DFT results

According to r2SCAN+rVV10, tetragonal LaOBr (001) on 2H-AgAlO₂ (10-10) has a work per unit area to separate the interface into two free surfaces of 0.273 J/m^2, a minimum interfacial distance of 3.03 angstrom and a dipole potential step across the interface of -0.120 eV.
At the r2SCAN+rVV10 level, Fm-3m Rb2Se(110) on P-43m Cu3NbSe4(110) shows a work per unit area to separate the interface into two free surfaces of 1.07 J/m^2, a minimum interfacial distance of 2.30 angstrom and a dipole potential step across the interface of -1.26 eV.
According to r2SCAN+rVV10, tetragonal MgF₂ (101) on trigonal MgO₂H₂ (0001) has a work per unit area to separate the interface into two free surfaces of 0.294 J/m^2, a minimum interfacial distance of 1.84 angstrom and a dipole potential step across the interface of 0.940 eV.
At the r2SCAN+rVV10 level, P63/mcm Ta5N6(10-12) on P42/mnm GeO2(101), fit 2 (remark: this method failed a lab check: work of separation) shows a work per unit area to separate the interface into two free surfaces of 2.80 J/m^2.
According to r2SCAN+rVV10, orthorhombic Ru₄Si₃ (001) on hexagonal AlN (10-10) (remark: this method failed a lab check: work of separation) has a work per unit area to separate the interface into two free surfaces of 2.57 J/m^2.
According to r2SCAN+rVV10, cubic ZnS (110) on cubic GeTe (110) has a work per unit area to separate the interface into two free surfaces of 0.252 J/m^2, a minimum interfacial distance of 2.85 angstrom and a dipole potential step across the interface of 0.421 eV.
According to r2SCAN+rVV10, F-43m GaSb(111)A on P6322 BaAl2O4(0001) has a work per unit area to separate the interface into two free surfaces of 0.985 J/m^2, a minimum interfacial distance of 1.96 angstrom and a dipole potential step across the interface of 2.74 eV.
According to r2SCAN+rVV10, cubic BaZrO₃ (100) on tetragonal ThOTe (001) has a work per unit area to separate the interface into two free surfaces of 0.468 J/m^2, a minimum interfacial distance of 3.25 angstrom and a dipole potential step across the interface of 0.343 eV.
According to r2SCAN+rVV10, cubic ZnSe (110) on orthorhombic Sr₂Nb₂O₇ (010) has a work per unit area to separate the interface into two free surfaces of 0.780 J/m^2, a minimum interfacial distance of 2.08 angstrom and a dipole potential step across the interface of 1.42 eV.
According to r2SCAN+rVV10, rock-salt KF (100) on cubic Si (110), fit 4 has a work per unit area to separate the interface into two free surfaces of 0.328 J/m^2, a minimum interfacial distance of 1.68 angstrom and a dipole potential step across the interface of -2.38 eV.
At the r2SCAN+rVV10 level, C2/m Ga2O3(100) on P42/mnm MgF2(100) shows a work per unit area to separate the interface into two free surfaces of 0.907 J/m^2, a minimum interfacial distance of 1.93 angstrom and a dipole potential step across the interface of -1.15 eV.
At the r2SCAN+rVV10 level, M'-GdTaO₄ (001) on tetragonal AlInP₂ (112) [zincblende (110)] shows a work per unit area to separate the interface into two free surfaces of 1.13 J/m^2, a minimum interfacial distance of 1.78 angstrom and a dipole potential step across the interface of -0.832 eV.